Computed values

CaScAu₄Ga₂ (R3̄m) by r²SCAN -> CIELAB lightness L* 85, CIELAB a* 2, CIELAB b* 11, C* value in CIELAB color space 11
SnN₂Te₂ (C2/m) by r²SCAN+rVV10 -> CIELAB lightness L* 64, CIELAB a* -2, CIELAB b* -6, C* value in CIELAB color space 7
SrMg₆Au₄ (P6̄m2) by r²SCAN -> CIELAB lightness L* 89, CIELAB a* -2, CIELAB b* 3, C* value in CIELAB color space 4
Ba₂AuIn₄Ga₃ (P4̄m2) by r²SCAN -> CIELAB lightness L* 81, CIELAB a* 1, CIELAB b* 0.00, C* value in CIELAB color space 1
La₂Pt₂Cu (C2/m) by r²SCAN -> CIELAB lightness L* 73, CIELAB a* 1, CIELAB b* 1, C* value in CIELAB color space 2
NbNi₄In (Cmcm) by r²SCAN -> CIELAB lightness L* 83, CIELAB a* 0.00, CIELAB b* 0.00, C* value in CIELAB color space 1
La₂Pd₆As (C2/m) by r²SCAN -> CIELAB lightness L* 74, CIELAB a* 1, CIELAB b* 3, C* value in CIELAB color space 3
Ca₃Cu₄Zn₄ (Immm) by r²SCAN -> CIELAB lightness L* 90, CIELAB a* -1, CIELAB b* 5, C* value in CIELAB color space 5
Ba2Pt3ZnGa4 (P-4m2) by r²SCAN -> CIELAB lightness L* 82, CIELAB a* -7, CIELAB b* 8, C* value in CIELAB color space 11
ZrNb₂ (P6₃/mmc) by r²SCAN -> CIELAB lightness L* 83, CIELAB a* -1, CIELAB b* 0.00, C* value in CIELAB color space 1
Sr₅AuZn₄ (P4/mmm) by r²SCAN -> CIELAB lightness L* 81, CIELAB a* -3, CIELAB b* 6, C* value in CIELAB color space 7
CaIr₂Ga₂ (P4/nmm) by r²SCAN -> CIELAB lightness L* 81, CIELAB a* -1, CIELAB b* 1, C* value in CIELAB color space 2
Rb₂Mo₉S₁₁ (R3̄c) by r²SCAN -> CIELAB lightness L* 67, CIELAB a* -4, CIELAB b* 0.00, C* value in CIELAB color space 4
YSc4Zn5 (P4/mmm) by r²SCAN -> CIELAB lightness L* 75, CIELAB a* 1, CIELAB b* 2, C* value in CIELAB color space 2
SrMg₉Ga₃ (C2/m) by r²SCAN -> CIELAB lightness L* 90, CIELAB a* 0.00, CIELAB b* 0.00, C* value in CIELAB color space 0.00
NiRu₃P₄ (Pm) by r²SCAN -> CIELAB lightness L* 74, CIELAB a* 1, CIELAB b* 1, C* value in CIELAB color space 2
MgRh4Sn3 (I4/mmm) by r²SCAN -> CIELAB lightness L* 74, CIELAB a* -1, CIELAB b* 1, C* value in CIELAB color space 1
Ti₃AlO (Pm3̄m) by r²SCAN -> CIELAB lightness L* 80, CIELAB a* -5, CIELAB b* 2, C* value in CIELAB color space 5
Ca2Au8Sn (C2/m) by r²SCAN -> CIELAB lightness L* 86, CIELAB a* -1, CIELAB b* 6, C* value in CIELAB color space 6
Ag₂SbAsSe₄ (Imma) by r²SCAN -> CIELAB lightness L* 83, CIELAB a* 2, CIELAB b* -4, C* value in CIELAB color space 4
YMgCu2Si2 (P-3m1) by r²SCAN -> CIELAB lightness L* 73, CIELAB a* 3, CIELAB b* 0.00, C* value in CIELAB color space 3
TaMo₃ (P4/nmm) by r²SCAN -> CIELAB lightness L* 81, CIELAB a* 1, CIELAB b* 2, C* value in CIELAB color space 2
Ba₂Pd₄In₅ (Fmmm) by r²SCAN -> CIELAB lightness L* 80, CIELAB a* 7, CIELAB b* 14, C* value in CIELAB color space 15
MgTiPt₂Bi₂ (I4̄2d) by r²SCAN -> CIELAB lightness L* 76, CIELAB a* 1, CIELAB b* -5, C* value in CIELAB color space 5